{"compound": "CO on clean GaP(110)", "system": "intact molecule, surface coverage 0.80 nm^-2", "method": "r²SCAN+rVV10", "d_min(C_ads-Ga_surf) [Å]": 2.20, "largest Δd(C-O) on adsorption [Å]": -0.002}
{"compound": "3C-SiC", "space_group": "F-43m", "system": "Si-on-C antisite, 3C polytype, charge +1, spin 1/2, about Cs symmetry, nucleus: C with 4 Si at 1.88 to 1.89 Å, 3.12 Å from the atom with the most spin", "method": "r²SCAN on HSE06 geometries", "spin density integrated over the atom's Voronoi cell [electrons]": 0.036}
{"compound": "decomposition of adsorbed HI to H and I adatoms on Si-terminated tetragonal-phase WSi2(112) already carrying 14.5 O adatoms per square nanometer", "system": "1.24 nm² of surface per periodic cell", "method": "r²SCAN+rVV10//rev-vdW-DF2", "remark": "the same calculation in rev-vdW-DF2 missed its lab check on clean surfaces' barriers; the surface itself rearranges; the layer rearranges into a lower form than its reference; the layer has a lower arrangement that the search missed; the barrier may be too high, as the path starts above the reactants' lowest state; the layer rearranges into a higher form than its reference, and a lower one may exist; may include a further rebuilding of the surface", "reverse barrier height, E_b,rev, from products at infinite separation on the surface [eV]": 3.06}
{"compound": "Sn₁/h-BN monolayer (single adatom)", "method": "transition-state theory on HSE06//r²SCAN+rVV10 with r²SCAN+rVV10's prefactor", "remark": "the same calculation in r2SCAN+rVV10 missed its lab check on barriers; only a scale, as the barrier is under 3 kT", "per-path rate constant for hopping in the lowest-barrier direction at 400 °C [s⁻¹]": 1.7e+11}
{"compound": "bare zinc-blende ZnS(110)", "system": "C atom (bonded to 3 H and C) of intact adsorbed EtOH, adsorbed at an areal density of 0.82/nm²", "method": "HSE06 ΔSCF on r²SCAN+rVV10 geometries", "remark": "its lab check passed, but had no case like this", "C 1s core ionization energy (relative to the vacuum level of the surface with no adsorbate, calibrated using one experimental peak) [eV]": 290.65}
{"compound": "Si(100)-(2×1), with one Cl on each dimer atom", "system": "etch step (*Si)2(*SiCl)SnCl → the surface without it + SnCl2(g) (SnCl2 leaving, with its neighbour's Cl; Sn in place of the reacting Si atom), 1.18 nm² cell", "method": "HSE06-D3(BJ)//r²SCAN+rVV10", "remark": "r2SCAN+rVV10 missed its lab check on desorption; for the first to leave a perfect terrace; other bonds change too", "energy change on reaction to the separated products [eV]": 4.87, "energy required to desorb the volatile reaction product [eV]": 0.85}
{"compound": "neutral Si–N bond hydrolysis in SiF3–NHSi(CH3)3 (SiCN cluster model) in water", "system": "model with 3 extra explicit waters, reacting associatively in pure water", "method": "LC-ωPBE-D3(BJ)/SMD//B3LYP-D4", "remark": "this method missed its lab check; rough, as its top isn't a saddle; ωB97M-V's Si-N barriers are far below those from measured etch rates", "ΔG‡ at 25 °C (maximum rise in G from the reactants or any prior minimum) [kJ/mol]": 34.8, "base-10 logarithm of the per-bond Eyring rate (s⁻¹) in neat water at 25 °C": 6.7}
{"compound": "the reaction Si3H8* → SiH3SiH2SiH2* + H* on Ru/Si-terminated CsCl-type RuSi(110) precovered with 14.4 Si per nm²", "system": "0.97 nm² cell", "method": "optB88-vdW//rev-vdW-DF2", "remark": "the same calculation in rev-vdW-DF2 missed its lab check on clean surfaces' barriers; the surface itself rearranges", "reverse barrier height, E_b,rev, from products at infinite separation on the surface [eV]": 1.36}
{"compound": "trigonal W2C", "space_group": "P-31m", "system": "Fe diffusion by exchange with a vacancy, replacing tungsten, with a tungsten-site vacancy as its partner", "method": "RPBE on r²SCAN geometries", "magnetic moment of the iron atom in the minimum-energy configuration [μB]": 1.86}
{"compound": "InAlP2 (P-4m2) with Cd on 12.5% of the Al sites (1.4×10²¹ cm⁻³)", "system": "ordered alloy, periodic array of neutral dopants, at the undoped r2SCAN lattice, no spin-orbit coupling", "method": "TASK on r²SCAN geometries", "remark": "the same calculation in HSE06 missed its lab check; the band edge that is followed isn't the host's outermost in this method", "calculated E_g(doped) − E_g(undoped), taken between host-like band edges [eV]": -0.024}
{"compound": "N(ads) on Rh(100)", "method": "rev-vdW-DF2", "net Bader charge of the adsorbate [e]": -0.78, "ΔΦ_ads at an area of 1.16 nm² per adsorbate [eV]": 0.05, "highest harmonic vibrational frequency of the adsorbate [cm-1]": 361}
{"compound": "amorphous Ga-Zn mixed oxide with a molar Ga-to-Zn ratio of 2:1", "system": "Ga atom (bonded to 5 O at 1.91 to 2.02 Å), melt-quench model no. 6, without defects", "method": "LAK on r²SCAN geometries", "remark": "such values missed their lab check; a learned potential made the glass", "quadrupole interaction constant C_Q of the ⁷¹Ga nucleus [MHz]": 25.2}
{"compound": "bare monoclinic-phase ZrO2 (-111) substrate", "system": "O atom (bonded to H and C, and to Zr of the surface; donating an H bond to O) of intact adsorbed EtCOOH, adsorbed at an areal density of 0.75/nm²", "method": "PBEsol ΔSCF on r²SCAN+rVV10 geometries", "remark": "its lab check passed, but had no case like this; at best metastable, as a reacted form is lower; a bond of the surface opens", "O 1s core ionization energy (relative to the vacuum level of the surface with no adsorbate, calibrated using one experimental peak) [eV]": 537.62, "binding energy offset of the oxygen 1s photoemission peak from the substrate's own peak [eV]": 2.28}
{"compound": "cubic ordered In0.25Al0.75P", "space_group": "P-43m", "system": "Al-site Cr, ordered alloy, chemical potentials referenced to the elemental phases", "method": "rev-vdW-DF2 with HSE06 band edges", "remark": "not checked against measurements", "formation energy with the Fermi level at midgap [eV]": 2.08, "most stable charge state with the Fermi level at midgap [e]": 0.00}
{"compound": "zincblende Si0.5Ge0.5", "system": "interstitial vanadium atom, an ordered alloy, charge 0, spin 1/2, about C3v symmetry, nucleus: Si with 4 Ge at 2.40 Å, 8.21 Å from the atom with the most spin, mean of 6 alike", "method": "hybrid DFT (HSE06)", "remark": "the ground state is unsure; the isotropic part lacks core polarization", "isotropic hyperfine interaction with the ²⁹Si nucleus [MHz]": 6.53, "A_dip(²⁹Si) (A∥ = A_iso + 2A_dip) [MHz]": 0.17}
{"compound": "amorphous Ga-Zn oxide (Ga:Zn = 1:2)", "system": "O atom (of a hydroxyl; neighbours Ga at 2.04 Å (which has 5 O), Zn at 2.08 Å (4 O); H at 0.979 Å; 0.98 Å from the defect) at interstitial H (charge +1; as a hydroxyl; nearest metals Ga at 2.4 Å, Zn at 2.5 Å, Zn at 2.6 Å, Zn at 2.8 Å and Ga at 2.9 Å)", "method": "r²SCAN with a full core hole", "remark": "such values missed their lab check; a learned potential made the glass; includes a lasting rearrangement of the glass", "O K-edge absorption onset shift relative to the same atom without the defect [eV]": 1.07, "O K-edge absorption centroid shift relative to the same atom without the defect [eV]": 0.29}
{"compound": "β-Ga2O3", "space_group": "C2/m", "system": "In on Ga's site next to Mg on Ga's site, charge 0, spin 1/2, on the Ga site with 6 O at a mean 2.00 Å and the Ga site with 6 O at a mean 2.00 Å, about C1 symmetry, nucleus: O with 3 Ga at 1.84 to 1.96 Å, 3.05 Å from the atom with the most spin", "method": "r²SCAN on HSE06 geometries", "C_Q(¹⁷O) [MHz]": 4.31, "spin density integrated over the atom's Voronoi cell [electrons]": 0.036}
{"compound": "the second transition state in the aqueous oxidation of the Si-Si bond of SiH(SiH3)2-SiH3 (a cluster model of silicon) by HO2⁻", "system": "1 further explicit water, etchant at 1 mol/L, multistep oxidation; at this point: Si-O forms, Si-Si breaks and O-O breaks", "method": "ωB97M-V/SMD//B3LYP-D4", "Si-Si Wiberg bond order (bond to the leaving group)": 0.62, "partial charge on the central Si from IAO population analysis [e]": -0.07, "intrinsic atomic orbital (IAO) charge of the departing silicon [e]": 0.73, "Si-O WBO (bond being formed)": 0.13}
{"compound": "hexagonal Co", "space_group": "P63/mmc", "system": "step along the [-12-10] direction, of the type produced by an offcut toward (0001), on the (10-11)-oriented surface, (20-23) vicinal slab, no reconstruction, step height 1 layer, terrace width 10.0 Å, short first interlayer spacing on the terrace, lowest-energy step-edge termination (PBEsol), minimum coordination number 7 at Co", "method": "DFT-PBEsol", "relaxation-induced lowering of the step energy E_step per repeat unit along the edge [meV]": 41, "broken-bond count per step-edge repeat length (terrace contribution subtracted, neighbour cut-off 2.92 Å)": 1.44, "step-edge repeat length [Å]": 2.45, "height of the surface step [Å]": 1.87}
{"compound": "the reaction Cu(hfac)(cod)* → Cu(cyclo[CH2CH2CHCHCH2CHCHCH])(hfac)* + H* on Al-terminated θ-CuAl2(001) precovered with 21.9 Cu per nm²", "system": "1.83 nm² cell, cod: 1,5-cyclooctadiene, hfac: hexafluoroacetylacetonate", "method": "rev-vdW-DF2", "remark": "this method missed its lab check on clean surfaces' barriers; the barrier may be far too high, as the path may not begin at the reactant's lowest pose; counts from the reactant's rearranged layer; the top may be too high, as its layer is in a higher form than the reactant's; the layer is metastable", "E_TS relative to the gas-phase reactant [eV]": -1.03}
{"compound": "ScF3(100) at its sixfold site", "system": "reaction Sc* + CO(g) → Sc(CO)* at a top Sc atom (originally bonded to 6 F), 1.62 nm² cell", "method": "rev-vdW-DF2//r²SCAN+rVV10", "remark": "not checked against measurements; a state may be metastable", "reaction energy of ligand uptake [eV]": -0.24}
{"compound": "MgZnO2 (Pmc21) with Sb on 6.25% of the Mg sites (1.3×10²¹ cm⁻³)", "system": "ordered alloy, periodic array of neutral dopants, at the undoped r2SCAN lattice, site symmetry m, no spin-orbit coupling", "method": "DFT (r2SCAN)", "remark": "the same calculation in HSE06 missed its lab check; another form is close in energy, and other methods may prefer it", "calculated band-gap change ΔE_g for jellium electron doping of the pure host to the same carrier concentration [eV]": -0.030, "increase in the optical gap ΔE_g,opt (undoped host, equal electron density in jellium) [eV]": 1.085, "optical effective mass m*_opt of the dopant-free host with as many extra electrons and a uniform neutralizing background [m_e]": 0.505, "bare plasma energy of the jellium-doped host at the same electron density [eV]": 1.90}
{"compound": "surface reaction Al(CH3)2* + ZrCl4* → Al(CH3)2Cl* + ZrCl3* on an Al-terminated (110) slab of D0_23 ZrAl3", "method": "harmonic transition-state theory on rev-vdW-DF2", "remark": "this method missed its lab check on barriers", "lg(k_f/s⁻¹) at 200 °C, site-normalised, unit coverages": 3.7, "lg(k_f/s⁻¹) at 300 °C, site-normalised, unit coverages": 5.3, "lg(k_f/s⁻¹) at 400 °C, site-normalised, unit coverages": 6.4, "log₁₀(k_−1/s⁻¹), reverse step, per site with θ = 1 for each reacting adsorbate, T = 300 °C": 8.9}
{"compound": "TiO2(001) (anatase, hydroxylated, terminal OH at 4.7 nm⁻²)", "system": "surface Ti atom (bonded to 5 O, and to N of the adsorbate; 1.5 Å below the adsorbate-free surface's top heavy atom) beside intact adsorbed trimethyl(pyrrolidino)silane, adsorbed at an areal density of 0.78/nm²", "method": "r²SCAN ΔSCF on r²SCAN+rVV10 geometries", "remark": "its lab check passed, but had no case like this; the real surface's full reconstruction is left out; at best metastable, as a reacted form is lower; less sure for a transition metal in a compound", "binding energy offset of the titanium 2p3/2 photoemission peak from the substrate's own peak [eV]": -0.19, "initial-state contribution to the substrate-referenced titanium 2p3/2 binding-energy shift [eV]": -0.19, "screening component of the substrate-referenced titanium 2p3/2 binding-energy shift [eV]": 0.00}
{"compound": "In-Ga-Zn oxide (amorphous, 4:2:3 metal atomic ratio)", "system": "O atom (bonded to 2 In, 1 Ga and 1 Zn; 3.19 Å from the defect) at an O vacancy (charge 0; the missing O was bonded to 1 In, 1 Ga and 1 Zn; nearest metals Ga at 1.7 Å, Zn at 1.9 Å, In at 2.4 Å, Zn at 3.0 Å and Zn at 3.5 Å)", "method": "DFT (r2SCAN)", "remark": "such values missed their lab check; a learned potential made the glass", "C_Q(¹⁷O) [MHz]": 3.10, "EFG tensor asymmetry": 0.83}
{"compound": "HfZrO4", "space_group": "Pc", "system": "C on O's site next to C on O's site, polar orthorhombic phase, Hf and Zr in alternate (001) planes, charge -1, spin 1/2, on the O site with 2 Hf and 2 Zr at a mean 2.19 Å and the O site with 2 Hf and 2 Zr at a mean 2.19 Å, about C1 symmetry, nucleus: O with 2 Hf at 2.06 to 2.13 Å and 1 Zr at 2.16 Å, 4.56 Å from the atom with the most spin", "method": "r²SCAN on HSE06 geometries", "remark": "this charge is never the stable one; in a test radical the isotropic part was over 25% off the all-electron value", "¹⁷O isotropic hyperfine coupling constant [MHz]": -6.96, "A_dip(¹⁷O) (A∥ = A_iso + 2A_dip) [MHz]": -1.30}
{"compound": "amorphous HfO2 with 6.7 OH per nm²", "system": "Cl atom (bonded to Si; one of 2 alike) of intact adsorbed SiCl2, coverage 0.84 per nm²", "method": "r²SCAN ΔSCF on r²SCAN+rVV10 geometries", "remark": "not checked against measurements; one small patch, and a learned potential made the glass; a bond of the surface opens", "Cl 2p3/2 core-electron binding energy shift (ΔCEBE) relative to Cl bound to Si in an isolated SiCl2 molecule [eV]": -3.21, "Cl 2p3/2 CLS in the initial-state approximation, relative to Cl bonded to Si in isolated SiCl2 molecules [eV]": -2.09, "final-state term of ΔBE(Cl 2p3/2) vs. gas-phase SiCl2 (reference Cl bonded to Si) [eV]": -1.12}
{"compound": "SiGe (F-43m) with Be on 1.56% of the Si sites (3.7×10²⁰ cm⁻³)", "system": "ordered alloy, periodic array of neutral dopants, at the undoped r2SCAN lattice, no spin-orbit coupling", "method": "TASK on r²SCAN geometries", "remark": "not checked against measurements", "Fermi energy below the valence band edge for jellium doping of the pure host to the same hole density [eV]": 0.329}
{"compound": "amorphous In-Ga oxide (In:Ga = 1:5)", "system": "O atom (bonded to 1 In and 2 Ga at 1.83 to 2.25 Å), defect-free, quenched sample 6", "method": "LAK on r²SCAN geometries", "remark": "such values missed their lab check; a learned potential made the glass", "C_Q(¹⁷O) [MHz]": -4.74}
{"compound": "bare Mo(110)", "system": "band of the C-H stretch of CH3 bonded to Mo and Si (the 2nd highest in wavenumber of 3 such; one mode per cell) at the reacting site before the step F* + SiMe3* → SiMe3F (earlier: SiMe3F dissociates at its bond to F), 1.1 nm² cell", "method": "rev-vdW-DF2", "mean length of the bonds involved in the stretch [Å]": 1.133}
{"compound": "In-Ga-Zn oxide (amorphous, 2:1:2 metal atomic ratio)", "system": "In atom (with a share of the trapped electrons; neighbours O at 2.08, 2.15, 2.32, 2.33 and 2.47 Å; nearest metal In at 3.04 Å; 1.84 Å from the defect) at an O vacancy with one H 2.3 Å away (charge -1; as H on metal; the missing O was bonded to 2 In and 1 Zn; the metals nearest to the vacant site are In at 1.6 Å, In at 1.8 Å, Zn at 2.3 Å, Zn at 2.8 Å and Zn at 3.3 Å)", "method": "r²SCAN ΔSCF", "remark": "not checked against measurements; a learned potential made the glass; metals trap two of the electrons, and in HSE06 such forms are almost never as stable as charge +1; without the cell's charged background, about 0.2 eV higher per unit of positive charge", "ΔBE(In 3d) relative to the In mean in the defect-free film [eV]": -0.36}
{"compound": "adsorbate-free Ta (110) facet", "system": "Cl atom (in Cl4Ta; bonded to Ta, and to 2 Ta of the surface; one of 2 alike) of the adsorbed product of the step TaCl5 → TaCl4* + Cl*, adsorbed at an areal density of 0.81/nm²", "method": "r²SCAN ΔSCF on r²SCAN+rVV10 geometries", "remark": "its lab check passed, but had no case like this; the product may have lower forms", "BE(Cl 2p3/2) relative to the Fermi edge with single-line experimental calibration [eV]": 199.71}